{"compound": "reaction Al(iPr-amd)I2* → Al(iPr-amd)I* + I* on Al-terminated θ-CuAl2(001)", "system": "iPr-amd: N,N'-diisopropylacetamidinate", "method": "RPBE//rev-vdW-DF2", "energy of the transition state relative to the gas-phase reactant [eV]": 1.13}